Relaxed structures from a DFT study of Si on Sb's site at the Sb core of the 30° Shockley partial in AlSb (F-43m)

They can include metastable forms and reference structures, such as a clean host or a free molecule. Learned potentials proposed many of the starting structures, and made any amorphous part.

The host after the guest has left (288 Al and 288 Sb atoms), relaxed in r2SCAN:
576
Lattice="23.3494 -21.4254 1.0394 22.1577 21.4254 -0.9375 0 0 17.4789" pbc="T T T"
Sb 13.615 10.244 -0.404
Al 16.156 11.124 -0.265
Al 31.303 11.159 -0.331
Sb 18.731 6.678 -0.218
Sb 26.315 6.671 -0.179
Al 21.259 7.559 -0.179
Al 28.83 7.561 -0.237
Sb 21.234 10.235 -0.192
Sb 28.799 10.234 -0.241
Al 23.759 11.122 -0.186
Sb 16.184 13.807 -0.233
Al 18.723 14.69 -0.154
Al 26.288 14.695 -0.181
Al 26.388 3.997 -0.119
Sb 23.767 13.8 -0.146
Sb 18.791 17.368 -0.054
Sb 26.333 17.372 -0.094
Al 16.495 0.443 0.016
Al 24.014 0.433 0.037
Al 21.328 18.275 -0.027
Sb 14.015 -0.47 0.083
Al 14.119 -3.145 0.259
Al 29.272 -3.123 0.251
Sb 31.915 -7.565 0.419
Sb 34.467 -3.915 0.416
Al 11.674 -6.764 0.474
Al 34.448 -6.62 0.522
Sb 11.656 -4.115 0.472
Sb 9.145 -7.61 0.64
Al 6.691 -3.133 0.771
Al 37.027 -3.074 0.915
Sb 6.829 -0.45 0.939
Al 4.338 0.466 1.043
Sb 44.868 -0.471 1.206
Al 42.376 0.446 1.262
Sb 4.633 3.13 1.321
Sb 37.198 -0.415 1.383
Al 7.22 3.964 1.397
Sb 7.256 6.659 1.492
Al 37.581 4.076 1.628
Sb 37.625 6.736 1.674
Al 9.802 7.537 1.687
Sb 12.436 3.061 1.82
Sb 35.074 3.253 1.817
Al 32.589 7.629 1.807
Sb 32.57 10.289 1.831
Al 12.347 11.165 1.756
Sb 10.288 -0.612 1.875
Al 14.958 3.992 1.942
Sb 14.911 6.674 1.861
Sb 30.097 6.682 1.94
Sb 17.433 10.241 1.932
Al 30.16 4.005 2.006
Sb 22.529 6.669 2.013
Al 17.446 7.561 1.953
Al 25.049 7.556 2.005
Sb 25.019 10.23 1.995
Al 19.966 11.125 1.99
Al 27.536 11.12 1.952
Sb 19.986 13.804 2.032
Sb 27.532 13.791 1.989
Al 22.516 14.696 2.049
Sb 32.744 -0.458 2.118
Sb 20.077 3.111 2.06
Sb 27.654 3.106 2.07
Al 22.597 3.995 2.076
Sb 22.579 17.375 2.148
Al 25.109 18.284 2.115
Sb 17.72 -0.451 2.243
Sb 25.303 -0.462 2.221
Al 12.675 0.407 2.218
Al 20.225 0.44 2.218
Al 27.813 0.433 2.182
Sb 20.397 -18.301 2.404
Al 22.918 -17.393 2.367
Sb 22.996 -14.718 2.45
Al 22.994 -6.692 2.447
Sb 22.93 -4.018 2.372
Al 17.864 -3.122 2.381
Al 25.452 -3.133 2.378
Al 17.976 -13.806 2.513
Al 25.525 -13.825 2.462
Sb 17.981 -11.136 2.538
Sb 25.552 -11.148 2.485
Al 20.498 -10.25 2.486
Al 28.086 -10.265 2.533
Sb 20.473 -7.577 2.465
Sb 28.077 -7.586 2.498
Al 15.416 -6.693 2.531
Sb 15.362 -4.022 2.462
Sb 30.568 -4.016 2.477
Al 33.093 -3.082 2.532
Al 30.611 -6.694 2.579
Al 10.382 -3.129 2.628
Al 35.056 0.714 2.627
Sb 33.171 -11.188 2.683
Al 12.932 -10.257 2.662
Sb 12.908 -7.591 2.678
Sb 35.718 -7.561 2.739
Al 7.886 -6.737 2.844
Sb 7.904 -4.08 2.919
Al 38.267 -6.708 2.981
Sb 38.327 -4.028 3.077
Al 40.889 -3.152 3.178
Sb 3.121 -0.459 3.234
Al 8.239 0.426 3.15
Al 0.614 0.453 3.31
Sb 41.143 -0.483 3.426
Al 38.647 0.391 3.528
Sb 8.501 3.082 3.602
Sb 38.806 3.09 3.76
Al 11.079 3.919 3.934
Sb 11.077 6.622 3.907
Al 36.363 7.635 3.866
Al 33.872 4.184 4.009
Sb 33.83 6.824 3.999
Al 13.611 7.551 4.021
Sb 13.616 10.247 3.967
Al 31.311 11.152 4.039
Al 28.833 7.571 4.129
Sb 28.8 10.243 4.128
Al 16.155 11.132 4.106
Sb 16.18 13.817 4.14
Sb 16.256 3.108 4.165
Sb 31.429 3.107 4.177
Al 18.785 3.996 4.224
Al 26.384 3.995 4.247
Sb 18.725 6.673 4.153
Sb 26.319 6.67 4.188
Al 21.254 7.556 4.191
Sb 21.234 10.233 4.177
Al 23.76 11.123 4.184
Sb 23.773 13.801 4.225
Al 18.721 14.695 4.22
Al 26.296 14.698 4.191
Al 31.526 0.409 4.327
Sb 23.871 3.104 4.271
Sb 18.785 17.373 4.326
Sb 26.349 17.375 4.284
Al 21.325 18.278 4.346
Sb 21.509 -0.455 4.408
Sb 29.027 -0.464 4.407
Al 16.411 0.438 4.402
Al 24.021 0.432 4.39
Sb 24.176 -18.295 4.541
Al 21.648 -3.127 4.541
Sb 13.904 -0.47 4.467
Al 19.146 -17.404 4.605
Al 26.719 -17.397 4.552
Sb 26.794 -14.718 4.643
Al 21.738 -13.827 4.641
Sb 24.266 -7.585 4.639
Al 19.2 -6.687 4.645
Sb 19.135 -4.014 4.57
Sb 26.736 -4.027 4.583
Al 14.08 -3.135 4.639
Al 29.261 -3.127 4.627
Sb 19.22 -14.725 4.679
Al 29.34 -13.843 4.705
Sb 21.758 -11.15 4.666
Sb 29.368 -11.155 4.726
Al 24.282 -10.261 4.666
Al 16.716 -10.243 4.727
Sb 16.686 -7.574 4.71
Al 26.794 -6.702 4.668
Sb 14.202 -11.128 4.828
Al 31.908 -10.262 4.845
Sb 31.92 -7.565 4.788
Sb 34.484 -3.914 4.78
Al 11.634 -6.674 4.866
Al 34.454 -6.621 4.889
Sb 11.576 -3.998 4.864
Sb 9.138 -7.609 5.014
Al 6.715 -3.146 5.142
Al 35.11 0.714 5.243
Al 37.065 -3.108 5.264
Sb 6.927 -0.471 5.314
Al 4.424 0.454 5.422
Sb 44.847 -0.464 5.576
Sb 37.42 -0.482 5.734
Al 42.34 0.443 5.654
Sb 4.638 3.129 5.692
Al 7.2 4.008 5.763
Sb 7.251 6.689 5.864
Al 37.605 4.078 5.955
Sb 37.632 6.738 6.018
Sb 35.115 3.232 6.137
Al 9.804 7.542 6.062
Al 12.347 11.167 6.128
Sb 12.405 3.057 6.187
Sb 14.903 6.665 6.234
Al 32.583 7.637 6.212
Sb 32.567 10.295 6.218
Al 14.938 3.98 6.314
Al 30.152 4.01 6.342
Sb 30.091 6.686 6.309
Al 17.438 7.554 6.323
Sb 17.43 10.235 6.3
Al 27.537 11.121 6.325
Sb 20.073 3.109 6.429
Sb 27.648 3.106 6.437
Al 22.596 3.992 6.446
Sb 22.527 6.667 6.382
Al 25.049 7.555 6.372
Sb 25.018 10.23 6.365
Al 19.964 11.119 6.359
Sb 19.988 13.798 6.398
Sb 27.532 13.793 6.367
Al 22.516 14.693 6.417
Sb 32.957 -0.398 6.474
Sb 22.581 17.371 6.512
Al 25.108 18.285 6.487
Sb 17.711 -0.454 6.595
Sb 25.277 -0.467 6.594
Al 12.6 0.405 6.639
Al 20.226 0.438 6.573
Al 27.775 0.432 6.574
Al 22.919 -17.396 6.737
Sb 22.927 -4.021 6.735
Al 17.856 -3.125 6.744
Al 25.448 -3.137 6.746
Sb 20.393 -18.302 6.776
Sb 22.997 -14.719 6.817
Al 25.527 -13.826 6.827
Sb 20.473 -7.579 6.827
Al 22.992 -6.694 6.814
Sb 15.351 -4.025 6.825
Sb 30.593 -3.994 6.841
Al 17.982 -13.805 6.873
Sb 17.983 -11.136 6.898
Sb 25.556 -11.146 6.853
Al 20.499 -10.251 6.852
Al 28.091 -10.262 6.9
Sb 28.088 -7.579 6.866
Al 15.414 -6.695 6.899
Al 30.623 -6.679 6.946
Al 33.124 -3.048 6.889
Al 12.929 -10.254 7.022
Sb 12.902 -7.587 7.026
Sb 33.171 -11.185 7.056
Sb 35.715 -7.56 7.112
Al 10.398 -3.136 7.137
Al 7.886 -6.731 7.222
Sb 7.905 -4.071 7.318
Al 38.261 -6.705 7.361
Sb 38.309 -4.023 7.472
Al 40.868 -3.14 7.555
Sb 3.131 -0.457 7.583
Al 8.11 0.464 7.575
Al 0.635 0.453 7.651
Sb 10.48 -0.6 7.808
Sb 41.056 -0.462 7.828
Al 38.55 0.471 7.974
Sb 8.459 3.109 7.968
Sb 38.786 3.146 8.138
Al 36.369 7.599 8.221
Al 11.053 3.9 8.306
Sb 11.069 6.609 8.283
Sb 13.613 10.24 8.337
Al 33.868 4.053 8.352
Sb 33.855 6.723 8.356
Al 13.603 7.542 8.393
Al 31.299 11.154 8.413
Sb 16.255 3.098 8.533
Sb 31.391 3.13 8.535
Sb 18.723 6.671 8.523
Al 28.828 7.558 8.502
Sb 21.23 10.231 8.547
Sb 28.796 10.231 8.5
Al 16.153 11.121 8.475
Sb 16.183 13.804 8.506
Al 31.606 0.467 8.616
Sb 23.875 3.102 8.641
Al 18.783 3.994 8.595
Al 26.388 3.995 8.618
Sb 26.313 6.669 8.559
Al 21.253 7.554 8.56
Al 23.756 11.12 8.554
Sb 23.765 13.798 8.597
Al 18.721 14.689 8.583
Al 26.286 14.696 8.565
Sb 29.097 -0.456 8.741
Sb 18.79 17.367 8.681
Sb 26.33 17.374 8.66
Al 21.326 18.275 8.706
Sb 21.511 -0.46 8.765
Al 16.471 0.433 8.787
Al 24.016 0.43 8.761
Sb 24.178 -18.293 8.909
Al 26.718 -17.395 8.921
Sb 19.138 -4.023 8.928
Sb 26.744 -4.021 8.948
Al 21.651 -3.132 8.906
Sb 13.965 -0.473 8.861
Al 19.146 -17.396 8.977
Sb 19.217 -14.718 9.048
Sb 26.792 -14.716 9.011
Al 21.737 -13.825 9.008
Sb 21.759 -11.147 9.034
Al 24.284 -10.258 9.033
Sb 24.269 -7.581 9.005
Al 19.202 -6.696 9.009
Al 26.799 -6.699 9.035
Al 14.103 -3.143 9.024
Al 29.273 -3.124 8.989
Al 29.334 -13.833 9.081
Sb 29.364 -11.148 9.099
Al 16.715 -10.262 9.091
Sb 16.69 -7.592 9.068
Sb 14.204 -11.164 9.175
Al 31.905 -10.259 9.215
Sb 31.916 -7.563 9.159
Sb 34.468 -3.913 9.155
Al 11.665 -6.766 9.261
Al 34.448 -6.618 9.261
Sb 11.634 -4.115 9.286
Sb 9.138 -7.615 9.39
Al 6.689 -3.135 9.528
Al 37.028 -3.072 9.652
Sb 6.808 -0.451 9.717
Al 4.331 0.464 9.818
Sb 44.873 -0.469 9.917
Al 42.383 0.447 9.984
Sb 37.203 -0.414 10.121
Sb 4.616 3.135 10.073
Al 7.182 4.012 10.147
Sb 7.243 6.692 10.24
Al 37.581 4.074 10.359
Sb 37.623 6.735 10.399
Al 9.797 7.542 10.432
Al 32.587 7.615 10.545
Al 12.346 11.166 10.496
Sb 12.39 3.016 10.557
Sb 35.074 3.25 10.553
Sb 14.895 6.646 10.603
Sb 32.571 10.272 10.568
Al 14.932 3.956 10.684
Al 30.16 3.999 10.745
Sb 30.094 6.674 10.679
Al 17.432 7.545 10.694
Al 25.048 7.552 10.744
Sb 17.424 10.228 10.672
Sb 25.014 10.225 10.735
Al 19.958 11.116 10.73
Al 27.532 11.111 10.694
Sb 27.523 13.781 10.736
Sb 20.081 3.109 10.794
Sb 27.653 3.102 10.808
Al 22.601 3.994 10.813
Sb 22.528 6.668 10.751
Sb 19.977 13.796 10.771
Al 22.505 14.69 10.789
Sb 32.745 -0.458 10.857
Al 20.271 0.44 10.941
Al 27.814 0.429 10.917
Sb 22.559 17.368 10.885
Al 25.082 18.282 10.861
Sb 17.78 -0.465 10.957
Sb 25.303 -0.464 10.951
Sb 20.398 -18.299 11.141
Al 22.919 -17.392 11.103
Sb 22.931 -4.019 11.103
Al 17.885 -3.136 11.113
Al 25.454 -3.136 11.113
Al 12.648 0.372 11.056
Sb 22.995 -14.716 11.186
Al 17.976 -13.81 11.247
Al 25.525 -13.824 11.196
Sb 25.551 -11.147 11.223
Al 20.498 -10.253 11.221
Sb 20.474 -7.58 11.196
Sb 28.077 -7.587 11.239
Al 22.994 -6.694 11.182
Sb 15.386 -4.05 11.191
Sb 30.567 -4.015 11.217
Sb 17.981 -11.14 11.269
Al 28.086 -10.266 11.275
Al 15.436 -6.72 11.265
Al 30.61 -6.694 11.319
Al 33.094 -3.082 11.271
Sb 33.169 -11.184 11.425
Al 12.95 -10.325 11.385
Sb 12.95 -7.678 11.393
Al 35.059 0.712 11.367
Sb 35.717 -7.561 11.478
Al 10.402 -3.294 11.533
Al 7.876 -6.756 11.595
Al 38.266 -6.709 11.719
Sb 7.876 -4.097 11.687
Sb 38.326 -4.028 11.815
Al 40.887 -3.151 11.912
Sb 3.054 -0.459 11.972
Al 0.571 0.457 12.038
Al 7.995 0.457 11.96
Sb 10.381 -0.682 12.137
Sb 41.15 -0.482 12.155
Al 38.653 0.394 12.264
Sb 8.462 3.093 12.338
Sb 38.802 3.094 12.498
Sb 11.068 6.607 12.649
Al 36.371 7.609 12.604
Al 11.063 3.9 12.676
Al 33.872 4.176 12.748
Sb 33.831 6.814 12.739
Sb 13.611 10.24 12.705
Al 13.605 7.542 12.76
Al 16.15 11.126 12.845
Al 31.308 11.123 12.778
Sb 16.275 3.103 12.898
Sb 31.428 3.103 12.918
Sb 18.729 6.675 12.891
Sb 26.317 6.665 12.927
Al 21.257 7.556 12.93
Al 28.831 7.558 12.87
Sb 21.231 10.232 12.916
Sb 28.795 10.227 12.868
Al 23.756 11.119 12.924
Sb 16.174 13.813 12.879
Al 26.282 14.688 12.934
Sb 23.874 3.102 13.01
Al 18.798 4.001 12.96
Al 26.385 3.99 12.987
Sb 23.762 13.795 12.964
Al 18.714 14.691 12.958
Sb 26.317 17.364 13.021
Sb 21.531 -0.457 13.143
Sb 29.023 -0.465 13.147
Al 16.557 0.442 13.133
Al 24.037 0.43 13.128
Al 31.525 0.406 13.066
Sb 18.774 17.37 13.064
Al 21.31 18.277 13.083
Sb 14.099 -0.494 13.174
Sb 24.162 -18.291 13.284
Al 19.144 -17.403 13.341
Al 26.703 -17.386 13.298
Sb 19.151 -4.023 13.306
Sb 26.733 -4.026 13.323
Al 21.661 -3.129 13.278
Sb 19.216 -14.724 13.419
Sb 26.784 -14.71 13.384
Al 21.735 -13.826 13.378
Sb 21.754 -11.148 13.406
Al 24.279 -10.26 13.404
Sb 16.701 -7.592 13.448
Sb 24.263 -7.583 13.378
Al 19.212 -6.695 13.383
Al 26.792 -6.702 13.409
Al 14.139 -3.171 13.383
Al 29.26 -3.128 13.367
Al 29.331 -13.839 13.462
Sb 29.364 -11.152 13.474
Al 16.723 -10.26 13.466
Sb 31.919 -7.563 13.528
Sb 34.485 -3.913 13.52
Sb 14.215 -11.163 13.566
Al 31.905 -10.26 13.587
Al 11.694 -6.873 13.603
Al 34.453 -6.62 13.628
Sb 11.709 -4.246 13.611
Sb 9.143 -7.643 13.753
Al 6.666 -3.135 13.892
Al 37.066 -3.107 14.003
Al 35.113 0.712 13.983
Sb 6.724 -0.453 14.109
Al 4.272 0.479 14.18
Sb 44.826 -0.465 14.317
Al 42.325 0.444 14.396
Sb 4.616 3.139 14.44
Sb 37.427 -0.482 14.472
Al 7.199 3.981 14.531
Sb 7.247 6.669 14.616
Al 37.605 4.077 14.7
Sb 37.631 6.736 14.771
Al 9.798 7.535 14.804
Sb 12.441 3.058 14.918
Sb 35.115 3.229 14.88
Al 12.345 11.164 14.866
Al 14.967 3.989 15.049
Sb 14.911 6.671 14.969
Al 32.582 7.625 14.953
Sb 17.431 10.237 15.039
Sb 32.571 10.28 14.959
Sb 10.437 -0.687 15.129
Al 30.15 4.004 15.084
Sb 22.532 6.67 15.121
Sb 30.09 6.679 15.05
Al 17.445 7.559 15.061
Al 25.052 7.555 15.112
Sb 25.019 10.229 15.104
Al 19.963 11.119 15.099
Al 27.537 11.116 15.063
Sb 19.982 13.796 15.138
Sb 27.533 13.787 15.101
Sb 32.957 -0.399 15.214
Sb 20.085 3.112 15.166
Sb 27.646 3.103 15.179
Al 22.604 3.996 15.185
Al 22.508 14.689 15.157
Al 25.085 18.277 15.224
Sb 17.785 -0.459 15.344
Sb 25.273 -0.466 15.343
Al 12.836 0.423 15.319
Al 20.275 0.443 15.321
Al 27.773 0.43 15.317
Sb 22.563 17.366 15.251
Sb 20.383 -18.301 15.517
Al 22.907 -17.392 15.477
Sb 22.927 -4.021 15.481
Al 17.891 -3.132 15.487
Al 25.447 -3.136 15.488
Sb 22.99 -14.715 15.559
Al 17.98 -13.806 15.617
Al 25.52 -13.821 15.57
Sb 17.982 -11.138 15.646
Sb 25.552 -11.143 15.594
Al 20.498 -10.251 15.596
Al 28.088 -10.259 15.645
Sb 20.472 -7.579 15.574
Sb 28.085 -7.577 15.608
Al 15.436 -6.716 15.639
Al 22.992 -6.694 15.557
Sb 15.396 -4.046 15.57
Sb 30.591 -3.994 15.582
Al 33.124 -3.049 15.629
Al 30.621 -6.678 15.686
Al 10.431 -3.296 15.748
Sb 33.169 -11.19 15.794
Al 12.951 -10.321 15.774
Sb 12.951 -7.675 15.787
Sb 35.713 -7.562 15.851
Al 7.887 -6.742 15.953
Sb 7.898 -4.08 16.032
Al 38.26 -6.706 16.101
Sb 38.308 -4.023 16.213
Al 8.189 0.389 16.243
Al 40.867 -3.141 16.297
Sb 3.058 -0.467 16.346
Al 0.581 0.461 16.41
Sb 41.056 -0.463 16.575
Al 38.548 0.471 16.72
Sb 8.52 3.044 16.7
Sb 38.783 3.145 16.885
Al 11.095 3.899 17.049
Sb 11.079 6.607 17.015
Al 36.37 7.6 16.98
Al 33.868 4.054 17.095
Sb 33.855 6.723 17.101
Al 13.611 7.547 17.129
Sb 16.273 3.111 17.27
Sb 31.392 3.129 17.278
Al 18.797 4.003 17.332
Al 31.605 0.467 17.357
Sb 23.875 3.105 17.383
Sb 21.511 -0.457 17.533
Sb 29.096 -0.455 17.484
Sb 24.167 -18.29 17.65
Al 19.143 -17.396 17.72
Al 26.708 -17.387 17.665
Sb 24.268 -7.58 17.749
Sb 19.142 -4.02 17.687
Sb 26.742 -4.019 17.691
Al 21.652 -3.128 17.655
Sb 19.215 -14.718 17.793
Sb 26.787 -14.711 17.754
Al 21.735 -13.824 17.752
Al 29.334 -13.841 17.828
Sb 29.365 -11.154 17.84
Sb 21.757 -11.147 17.778
Al 16.714 -10.259 17.841
Al 24.282 -10.257 17.776
Sb 16.69 -7.588 17.827
Al 19.202 -6.693 17.759
Al 26.797 -6.696 17.777
Sb 14.205 -11.163 17.956
Al 31.905 -10.261 17.954
